Calculated properties

At the r2SCAN on HSE06 geometries level, a vacant Ga site (Va_Ga) in β-gallium sesquioxide (charge state -2, total spin 1/2, Ga site with CN = 4 (avg. Ga–O 1.84 Å), point group ≈ Cs) (remark: the state is in doubt) shows a net spin on all the Ga atoms of -0.02 electrons and a net spin on all the O atoms of 1.02 electrons.
According to r²SCAN, Si-terminated C11b-WSi₂(101) surface, atomically flat and clean (cleaved so that the top layer lies 0.99 Å above the next layer, (W), 1×1 cell) has a relaxation of the top interlayer spacing (negative if it contracts) of -3.9 %.
At the PBEsol level, polar orthorhombic (Pca21) Hf₀.₅Zr₀.₅O₂ with Mn on 3.12% of the cation sites and compensating vacancies on 1.56% of the O sites (fully relaxed, single Zr₁₆Hf₁₅MnO₆₃ SQS) (remark: not checked against measurements) shows a mean optical permittivity of 5.35.
According to ωB97M-V/SMD//B3LYP-D4, the first intermediate in the aqueous cleavage of the Sn-O bond of Sn(OH)3-OSn(OH)3 (a cluster model of SnO2) by HF2⁻ (3 further explicit waters, etchant at 1 mol/L, a path on which the metal first binds the new group; at this point: with the bond whole and a new group other than water on the metal) has a Sn-O Wiberg bond order (bond to the leaving group) of 0.46, an intrinsic atomic orbital charge on the central Sn of 1.99 e, an intrinsic atomic orbital charge on the leaving O of -0.88 e and a Sn-F Wiberg bond order (new bond) of 0.46.
At the r2SCAN+rVV10 level, monoclinic P21/c ZrO₂ with 3.12% cation-site Mg doping and 1.56% of O sites vacant for charge compensation (epitaxial constraint: polar phase (001), biaxial strain -3%, orientation of lowest energy for this phase, 1 SQS, Zr₃₁MgO₆₃) (remark: not checked against measurements) shows a calculated band gap (counting any defect levels) of 4.1 eV.
According to r2SCAN+rVV10//rev-vdW-DF2, CH₃NCH₂ on Cu(111) (remark: the same calculation in rev-vdW-DF2 missed its lab check) has an adsorption energy (negative if bound) of -0.98 eV and a formation energy (against CH4(g), NH3(g) and H2(g)) of 2.51 eV.
According to ωB97X-D3(BJ), ScBr₃ + SiH₃ → ScBr₂ + SiH₃Br (abstraction, gas phase) has a Si-Br distance (new bond in the second product) of 2.21 Å, a Si-Br Mayer bond order (new bond in the second product) of 1.13 and a Hirshfeld charge on the Si in the second product of 0.31 e.
At the LAK on r2SCAN geometries level, an O atom (bonded to 1 In and 2 Zn at 1.91 to 2.14 Å) in amorphous 1:1:2 indium-gallium-zinc oxide (pristine structure from quench run 4) (remark: such values missed their lab check; a learned potential made the glass) shows a quadrupole coupling C_Q of ¹⁷O of 2.53 MHz.
According to transition-state theory on rev-vdW-DF2 on r2SCAN+rVV10 geometries, one CO2 molecule in amorphous-phase SiO₂ (remark: not checked against measurements; a learned potential made the glass; uncertain by an order of magnitude or more; a real film may be far more permeable) has a log10 of the permeability in mol/(m s Pa) (dilute gas, 200 °C, median over 5 cells) of -24.7, a log10 of the permeability in mol/(m s Pa) (dilute gas, 400 °C, median over 5 cells) of -22.1 and a log10 of the permeability in mol/(m s Pa) (dilute gas, 900 °C, median over 5 cells) of -19.2.
According to ωB97M-V//ωB97X-D3(BJ), the gas-phase ion-pair formation e⁻ + Mo(MeCp)2 → Mo(MeCp)⁺ + MeCp⁻ + e⁻ (remark: not checked against measurements) has a thermochemical threshold energy at 0 K of 9.44 eV.
At the r2SCAN+rVV10 level, wurtzite AlN with B on 4.17% of the cation sites ((0001) film at +3% biaxial strain, one quasi-random Al46B2N48 cell, lowest unconstrained path found for polarization reversal in 48 formula units) (remark: not checked against measurements) shows a switching barrier of 75.1 meV per formula unit.
At the LAK on r2SCAN geometries level, an O atom (bonded to 2 In and 1 Zn; 2.38 Å from the defect) at an O vacancy holding one H (charge -1; as H on metal; the missing O was bonded to 3 In and 1 Zn; nearest metals In at 1.9 Å, In at 2.2 Å, In at 2.2 Å, In at 2.4 Å and Zn at 2.9 Å) in amorphous 4:2:3 indium-gallium-zinc oxide (remark: such values missed their lab check; a learned potential made the glass; it may ionize in a larger cell; metals trap two of the electrons, and in HSE06 such forms are almost never as stable as charge +1) shows a quadrupole coupling C_Q of ¹⁷O of 4.72 MHz.
According to scalar-relativistic LDA, a free pair of neutral cadmium and tungsten atoms (lowest electronic state found, classical scattering, repulsive part of the potential, vs. center-of-mass energy) (remark: not checked against measurements) has a momentum-transfer cross section (at 100 eV) of 5.31 Å², a momentum-transfer cross section (at 300 eV) of 3.44 Å², a momentum-transfer cross section (at 1000 eV) of 2.01 Å² and a momentum-transfer cross section (at 3000 eV) of 1.14 Å².
At the HSE06 on r2SCAN geometries level, a Ga atom (bonded to 5 O; 2.11 Å from the defect) at an O vacancy holding two H (charge +2; as one H on metal and a hydroxyl; the missing O was bonded to 3 Ga; nearest metals Ga at 1.6 Å, Ga at 2.1 Å, Ga at 2.7 Å, Ga at 2.9 Å and In at 3.4 Å) in a-InGaZnO₄ model prepared by cooling at 3 K/ps (remark: such values missed their lab check; a learned potential made the glass; includes a lasting rearrangement of the glass) shows a quadrupole coupling C_Q of ⁷¹Ga of 22.9 MHz.
At the PBEsol level, cubic YMgCu₄ intermetallic in F4̄3m, No. 216 (remark: not checked against measurements) shows a squared Drude plasma energy of 21.2 eV².
According to a collision-limit estimate on ωB97M(2)//PBE0-D3(BJ), the gas-phase reaction ZrCl(OH)3 → ZrCl(OH)2 + OH (remark: not checked against measurements) has a log10 of an upper bound on the high-pressure rate constant in s⁻¹ (200 °C) of -40.2, a log10 of an upper bound on the high-pressure rate constant in s⁻¹ (300 °C) of -30.3 and a log10 of an upper bound on the high-pressure rate constant in s⁻¹ (400 °C) of -23.3.
At the detailed balance with unit sticking on r2SCAN+rVV10//rev-vdW-DF2 level, CH₃C(CH₂)OH on Ir(111) (remark: the same calculation in rev-vdW-DF2 missed its lab check on binding energies) shows a log10 of the desorption rate constant in s⁻¹ (200 °C) of -1.0, a log10 of the desorption rate constant in s⁻¹ (300 °C) of 2.4 and a log10 of the desorption rate constant in s⁻¹ (400 °C) of 4.8.
According to optB88-vdW//rev-vdW-DF2, the bond-scission step SiHN(C(CH₃)(NCH(CH₃)₂))(CH(CH₃)₂)(ad) → H(ad) + SiN(C(CH₃)(NCH(CH₃)₂))(CH(CH₃)₂)(ad) on the Si-terminated (111) facet of NiSi₂ (remark: not checked against measurements) has a reaction energy (each species adsorbed separately) of -0.07 eV.
According to r2SCAN ΔSCF, an O atom (bonded to 3 Hf at 2.02 to 2.12 Å; 4.2 Å into the amorphous HfO2 from the electrode's outer plane) in a stack of a-HfO₂/a-SiO₂ between TiN(001) electrodes with 1.7 extra O atoms per nm² (remark: atoms' shifts narrowly missed their lab check; one small model of the interface; the shift's zero is unsure by a few tenths of an eV) has a core-level O 1s binding-energy shift (relative to the mean line 3 to 5.5 Å from the metal in the amorphous HfO2) of 0.20 eV.
At the optB86b-vdW level, a 5-layer stack of BN in Ab Ba Cb Bc Cb stacking (stacking listed bottom to top, anions in uppercase) (remark: not checked against measurements) shows a spacing between the facing atomic planes of layers 1 and 2 (from the bottom) of 3.274 Å, a spacing between the facing atomic planes of layers 2 and 3 (from the bottom) of 3.247 Å, a spacing between the facing atomic planes of layers 3 and 4 (from the bottom) of 3.259 Å and a spacing between the facing atomic planes of layers 4 and 5 (from the bottom) of 3.270 Å.
At the ωB97M-V//ωB97X-D3(BJ) level, the gas-phase dissociation Ni(MeCp)H⁺ → Ni(MeCp) + H⁺ (remark: not checked against measurements) shows a dissociation energy at 0 K of 8.61 eV.
According to collision-limit rate theory on ωB97M-V//ωB97X-D3(BJ), the gas-phase formation of In(CH₃)₂Cl and Al(CH₃)₃ from In(CH₃)₃ and Al(CH₃)₂Cl via ligand exchange (remark: not checked against measurements; no saddle was found, and the real rate may be far lower) has a log10 of an upper bound on the rate constant in cm³ molecule⁻¹ s⁻¹ (100 °C, high-pressure limit) of -11.7, a log10 of an upper bound on the rate constant in cm³ molecule⁻¹ s⁻¹ (200 °C, high-pressure limit) of -11.3, a log10 of an upper bound on the rate constant in cm³ molecule⁻¹ s⁻¹ (300 °C, high-pressure limit) of -11.1 and a log10 of an upper bound on the rate constant in cm³ molecule⁻¹ s⁻¹ (400 °C, high-pressure limit) of -10.9.
At the B2GP-PLYP-D3(BJ)//ωB97X-D3(BJ) level, gaseous AlMe2(Me-amd) (name: (N,N'-dimethylacetamidinato)dimethylaluminium) (remark: not checked against measurements) shows a vertical ionization energy of 8.10 eV and an adiabatic ionization energy of 7.78 eV.
According to B3LYP-D4/C-PCM, the third transition state in the aqueous cleavage of the Ge-O bond of Ge(OH)3-OGe(OH)3 (a cluster model of GeO2) by H2SO4 (3 further explicit waters, etchant at 1 mol/L, its parts already together, associative path; at this point: H transfer) has a Ge-O distance (bond to the leaving group) of 2.001 Å and a magnitude of the imaginary frequency of 510 cm-1.